We ran MACE-MPA-0 (machine-learned potential) on the (101) surface of Sc3GeN (P4/mbm) (5.3 Å film) and found that its surface energy γ is 1.53 J m-2.
When the (100) facet of Ca$_3$Ag$_2$ (P4/mbm) (8.0 Å slab) is calculated with vdW-DF-cx (remark: doubtful: it includes the strain energy of another functional's geometry), the surface energy γ is 0.79 J m-2.
We ran HSE06 on the (001) facet of Pt$_6$Ni$_2$Al (C2/m) (7.7 Å slab) (remark: doubtful: it includes the strain energy of another functional's geometry) and found that its surface energy γ is 2.27 J m-2.
When the (010) facet of Ag$_2$SiTe$_3$ (Imm2) (19.4 Å slab) is calculated with mBEEF (remark: doubtful: it includes the strain energy of another functional's geometry), the surface energy γ is 0.14 J m-2.
When the (101) facet of TaSn$_2$ (I4/mcm) (4.3 Å slab) is calculated with rVV10 (remark: doubtful: it includes the strain energy of another functional's geometry), the surface energy γ is 1.01 J m-2.
We ran SevenNet-l3i5 (machine-learned potential) on the (10-10) facet of Sc$_3$RuAl$_3$Sn$_2$ (P-62m) (18.0 Å slab) and found that its surface energy γ is 0.94 J m-2.
When the (100) surface of GaAl2BN4 (I-4) (6.3 Å film) is calculated with PET-MAD-S 1.6+D3(BJ) (machine-learned potential), the surface energy γ is 5.29 J m-2.
When the (010) facet of Sn$_6$AsTe$_3$S$_2$ (C2/m) (6.4 Å slab) is calculated with MACE-MPA-0 (machine-learned potential), the surface energy γ is 0.34 J m-2.